{"formula": "CuAu-ordered GaAlAs2", "case": "substitutional Er impurity at the Al site, an ordered alloy", "xc": "hybrid DFT (HSE06)", "distance from the Er atom to its nearest neighbour, As (charge 0) [Å]": 2.71, "displacement of the Er atom from the lattice site (charge 0) [Å]": 0.02}